Simulation summary

According to ωB97M-V//r2SCAN+rVV10, SbEt3 adsorbed on α-cristobalite SiO2(101) with 4.9 single silanols per nm² (adsorbed without dissociation, 0.61/nm²) (remark: the same calculation in r2SCAN+rVV10 missed its lab check) has an energy of adsorption, negative when adsorption is favorable of -0.70 eV. According to RPBE-D3//r2SCAN+rVV10, MeSH adsorbed on hydroxylated monoclinic HfO2(-111), with 2.3 terminal OH and 2.3 bridging OH per nm² (adsorbed without dissociation, 0.76/nm²) (remark: not checked against measurements) has an energy of adsorption, negative when adsorption is favorable of -0.88 eV. At the rev-vdW-DF2//r2SCAN+rVV10 level, acetic acid adsorbed on bare α-MoO3(010) (coverage 0.77 per nm², intact) shows an energy of adsorption, negative when adsorption is favorable of -0.41 eV. According to optB88-vdW//rev-vdW-DF2, CH3C(CH2)NH2 adsorbed on the Si-terminated NiSi2(111) surface (remark: the same calculation in rev-vdW-DF2 missed its lab check) has an E_ad (negative = bound) of -1.15 eV and a formation energy E_f with respect to gaseous CH4, NH3 and H2 of 2.07 eV. According to optB88-vdW//rev-vdW-DF2, adsorbed (CH3)3CNH2 on Rh(111) (remark: the same calculation in rev-vdW-DF2 missed its lab check) has an E_ad (negative = bound) of -1.51 eV and a formation energy E_f with respect to gaseous CH4, NH3 and H2 of 1.09 eV. At the HSE06-D3//r2SCAN+rVV10 level, MeNH2 adsorbed on Si0.5Ge0.5(100)-(2×1), with one H on each dimer atom (coverage 0.82 per nm², intact) (remark: not checked against measurements; one random arrangement of the alloy) shows an energy of adsorption, negative when adsorption is favorable of -0.33 eV. According to HSE06-D3//r2SCAN+rVV10, SiF4 on 1 ML CH3-capped Si(111) (one CH3 atop each top Si) (adsorbed without dissociation, 0.87/nm²) (remark: not checked against measurements) has an energy of adsorption, negative when adsorption is favorable of -0.20 eV. According to rev-vdW-DF2, MoF5 adsorbed on Mo(321) (remark: this method missed its lab check; some starts fell apart, so it may be short-lived) has an E_ad (negative = bound) of -4.74 eV and a formation energy (reference species: Mo(s), HF(g), H2(g)) of -5.36 eV. According to RPBE-D3//r2SCAN+rVV10, CO on fluorinated wurtzite ZnO(10-10) with 11.9 F/nm² (adsorbed without dissociation, 0.75/nm²) (remark: not checked against measurements; the surface is metastable, as it has a lower form; a bond of the surface opens) has an energy of adsorption, negative when adsorption is favorable of 0.08 eV. According to RPBE, NH3(ads) on bare β-phase Mo2N(001) (adsorbed without dissociation, 0.69/nm²) (remark: the same calculation in r2SCAN+rVV10 missed its lab check; the surface is metastable, as it has a lower form) has an energy of adsorption, negative when adsorption is favorable of -0.72 eV. At the rev-vdW-DF2 level, SiCl3N(C(CH3)(NCH(CH3)2))(CH(CH3)2) adsorbed on Co/Si-terminated CoSi(100) (remark: this method missed its lab check; a lower, chelated state may have been missed) shows an E_ad (negative = bound) of -0.86 eV and a formation energy referenced to gas-phase CH4, NH3, SiH4, HCl and H2 of 2.86 eV. According to ωB97M-V//r2SCAN+rVV10, PH3(ads) on bare β-phase Ga2O3(010) (adsorbed without dissociation, 0.73/nm²) (remark: not checked against measurements; the surface is metastable, as it has a lower form) has an energy of adsorption, negative when adsorption is favorable of -1.17 eV. At the RPBE-D3//r2SCAN+rVV10 level, atomic N adsorbed on diamond(100)-(2×1), with one H on each dimer atom (adsorbate density 0.99 nm^-2) (remark: not checked against measurements; at best metastable, as a reacted form is lower in r2SCAN+rVV10) shows an energy of adsorption, negative when adsorption is favorable of -0.11 eV and an E_ads (vs. ½ N2) of 4.95 eV. At the r2SCAN+rVV10//rev-vdW-DF2 level, adsorbed SiH2I2 on Cu(111) (remark: the same calculation in rev-vdW-DF2 missed its lab check; an adsorbate has partly split; some starts fell apart, so it may be short-lived) shows an E_ad (negative = bound) of -2.64 eV and a formation energy E_f with respect to gaseous HI, SiH4 and H2 of -4.04 eV. At the ωB97M-V//r2SCAN+rVV10 level, InI3 adsorbed on hydroxylated α-Al2O3(0001), with 15.3 bridging OH per nm² (coverage 0.73 per nm², intact) (remark: not checked against measurements; counts from the monomer, though the vapour can be largely dimers) shows an energy of adsorption, negative when adsorption is favorable of -2.51 eV. At the RPBE-D3//r2SCAN+rVV10 level, acetylacetone (enol) adsorbed on Ge(100)-(2×1), with one Cl on each dimer atom (coverage 0.78 per nm², intact) (remark: not checked against measurements) shows an energy of adsorption, negative when adsorption is favorable of -0.35 eV. At the HSE06-D3//r2SCAN+rVV10 level, XeF2 adsorbate on a fluorinated m-ZrO2(-111) slab, 18.0 F atoms/nm² (adsorbed without dissociation, 0.75/nm²) (remark: not checked against measurements; the surface is metastable, as it has a lower form; a bond of the surface opens) shows an energy of adsorption, negative when adsorption is favorable of -0.98 eV. At the RPBE-D3//r2SCAN+rVV10 level, Cl2/GaN(10-10), clean surface (adsorbed without dissociation, 1.01/nm²) (remark: not checked against measurements; at best metastable, as a reacted form is lower in r2SCAN+rVV10) shows an energy of adsorption, negative when adsorption is favorable of -0.79 eV. According to optB88-vdW//rev-vdW-DF2, CH3CCH(ads) on TiN(100) with N/Ti termination (remark: the same calculation in rev-vdW-DF2 missed its lab check) has an E_ad (negative = bound) of -0.61 eV and an energy of formation from CH4(g) and H2(g) of 4.16 eV. According to rev-vdW-DF2//r2SCAN+rVV10, SiCl4 adsorbate on NH2/NH-terminated β-Si3N4(0001) (6.0 NH2 nm⁻², 6.0 NH nm⁻²) (adsorbed without dissociation, 0.67/nm²) (remark: not checked against measurements) has an energy of adsorption, negative when adsorption is favorable of -0.36 eV. At the RPBE//rev-vdW-DF2 level, CH3CH(CH3)CH3* on the N-terminated ε-TaN(10-11) surface (remark: the same calculation in rev-vdW-DF2 missed its lab check) shows an E_ad (negative = bound) of 0.03 eV and an energy of formation from CH4(g) and H2(g) of 2.40 eV. According to r2SCAN+rVV10//rev-vdW-DF2, adsorbed CH3CH(CH3)CH2CH(CH3)CH3 on Ru(10-15) (remark: the same calculation in rev-vdW-DF2 missed its lab check) has an E_ad (negative = bound) of -1.46 eV and an energy of formation from CH4(g) and H2(g) of 2.79 eV. According to RPBE-D3//r2SCAN+rVV10, CH4 adsorbed on hydroxylated bixbyite In2O3(111), with 3.4 bridging OH per nm² (coverage 0.56 per nm², intact) (remark: not checked against measurements) has an energy of adsorption, negative when adsorption is favorable of -0.26 eV. According to rev-vdW-DF2, CH3C(CH2)CH3 adsorbed on Al-terminated RuAl(100) precovered with 1.9 tmm per nm² (1.07 nm² cell, tmm: trimethylenemethane) (remark: this method missed its lab check on clean surfaces) has an E_ad (negative = bound) of -0.72 eV and an adsorption energy difference from the bare surface (positive if weaker) of 0.10 eV. At the r2SCAN+rVV10 level, AlCl3 on rutile TiO2(110) with a chlorinated surface of 2.6 terminal and 2.6 bridging Cl per nm² (adsorbed without dissociation, 0.87/nm²) (remark: not checked against measurements; depends on the slab's thickness; counts from the monomer, though the vapour can be largely dimers) shows an energy of adsorption, negative when adsorption is favorable of -1.77 eV. At the r2SCAN+rVV10 level, TiCl4 on the bare cobalt (0001) surface (adsorbed without dissociation, 1.19/nm²) (remark: this method missed its lab check) shows an energy of adsorption, negative when adsorption is favorable of -2.69 eV. At the rev-vdW-DF2 level, iodine adatom on the (100) face of HfN with both hafnium and nitrogen in the terminating layer (remark: this method missed its lab check; the program warned about an electronic state) shows an E_ad (negative = bound) of -3.72 eV and an energy of formation from HI(g) and H2(g) of -2.59 eV. According to ωB97M-V//r2SCAN+rVV10, atomic H adsorbed on GaAs(110), with one OH on each top Ga and one H on each top As (coverage 0.74 per nm²) (remark: not checked against measurements; the surface is metastable, as it has a lower form; at best metastable, as a reacted form is lower in r2SCAN+rVV10; a bond of the surface opens) has an energy of adsorption, negative when adsorption is favorable of -0.52 eV and an E_ads (vs. ½ H2) of 1.83 eV. According to RPBE-D3//r2SCAN+rVV10, NH2 adsorbed on amorphous Si2N2O with 1.7 NH2, 3.4 OH and 3.4 NH per nm² (coverage 0.85 per nm², intact) (remark: not checked against measurements; one small patch, and a learned potential made the glass; the surface is metastable, as it has a lower form; a bond of the surface opens) has an energy of adsorption, negative when adsorption is favorable of -1.31 eV. At the RPBE//rev-vdW-DF2 level, CH3C(CH2)OH(ads) on CoSi2(110) with Co/Si termination (remark: the same calculation in rev-vdW-DF2 missed its lab check) shows an E_ad (negative = bound) of -0.32 eV and a formation energy E_f with respect to gaseous CH4, H2O and H2 of 3.40 eV.